Computed values

Compound; Space group; System; Functional; Remark; Result
hydrogenated silicon-rich silicon nitride (SRN, a-SiN:H, H atomic fraction 13%) represented by Si52N56H16; -; reaction Si-N + HBr → Si-Br + H-N of one molecule with one Si-N bond, at one 1.74 Å bond picked for a low transition state and for a low product, with the attacked Si bonded to 2 N and 2 Si, and the leaving N to 1 H and 2 Si at angles of 113° and 138° to the bond; transition-state theory on r2SCAN+rVV10; "not checked against measurements; the glass is a bond-switching model; the attacked bond doesn't fully break; no tunnelling or back reaction"; "log10 of the pre-exponential factor in s⁻¹ at 25 °C, including the zero-point contribution 12.7; log₁₀ k (k in s⁻¹, from the reactant complex, 400 °C) 10.7; log10 of the reaction rate per bond in s⁻¹ at 400 °C, in equilibrium with the gas at 1 bar 5.6; log10 of the pre-exponential factor in s⁻¹ at 400 °C, including the zero-point contribution 12.5; log₁₀ k (k in s⁻¹, from the reactant complex, 900 °C) 11.4; log10 of the reaction rate per bond in s⁻¹ at 900 °C, in equilibrium with the gas at 1 bar 5.5"
α-gallium nitride; -; Hg substitutional on Ga, charge +1, spin 1, about Cs symmetry, nucleus: Ga with 4 N at 1.93 to 1.97 Å, 1.97 Å from the atom with the most spin; r2SCAN on HSE06 geometries; -; "⁶⁹Ga quadrupolar coupling constant CQ 12.4 MHz; local spin population from Voronoi analysis -0.002 electrons"
OH-terminated amorphous InGaZnO4 (6.9 OH nm⁻²); -; reaction O-H* + InEt3 → O-InEt2* + C2H6 (first ligand exchange), simulation cell of area 1.16 nm²; rev-vdW-DF2//r2SCAN+rVV10; "not checked against measurements; one patch of a glass that a learned potential made"; "reactant adsorption energy (negative if bound) -1.27 eV; net energy change from isolated reactants to isolated products -2.21 eV; energy of the separated products relative to the separated reactants for the best site identified -2.30 eV; pre-desorption reaction energy E_rxn (vs. separated reactants) -2.47 eV; E_des of the gas-phase product 0.26 eV"
monoclinic HfO2; P21/c; Al on Hf's site next to Ba on Hf's site, charge -3; r2SCAN; such values missed their lab check; initial-state chemical shift of the oxygen 1s binding energy for one atom 4.5 Å from the centre of the defect, referenced to the perfect lattice -0.98 eV
W(NtBu)2(NMe2)2 adsorbed on bare Si0.5Ge0.5(100), with buckled dimers (p(2×2)); -; molecular adsorbate, areal density 0.41 nm⁻²; r2SCAN+rVV10; "partly dissociated, with a bond stretched by over 18%; one random arrangement of the alloy"; "E_def,surf 1.31 eV; deformation energy of the adsorbate 3.58 eV; interaction energy between the distorted adsorbate and distorted surface -8.16 eV; nonlocal dispersion component of E_ads -1.06 eV"
α-quartz silica; -; Zr–Hf complex (Zr_Si–Hf_Si), charge +1, spin 1/2, about C1 symmetry, nucleus: O with 1 Hf at 2.08 Å and 1 Zr at 2.19 Å, with the most spin; PBEsol on HSE06 geometries; -; "isotropic part of the ¹⁷O hyperfine tensor -22.0 MHz; anisotropic part b of the ¹⁷O hyperfine interaction (A∥ = a_iso + 2b) -104 MHz; quadrupolar coupling constant χ of oxygen-17 -11.8 MHz; local spin population from Voronoi analysis 0.727 electrons"
vanadium nitride; P-6m2; Au substitutional on vanadium; r2SCAN; not checked against measurements; defect formation energy of dissolved Au, chemical potentials fixed by bulk Au and bulk V 7.82 eV
clean monoclinic ZrO2 (-111) surface; -; reaction Ti(OiPr)4 → Ti(OiPr)3* + OiPr* (dissociative adsorption), simulation cell of area 1.33 nm²; r2SCAN+rVV10; charges from the smooth valence density; total Bader charge of the atoms that came from the gas, with the products adsorbed -0.11 e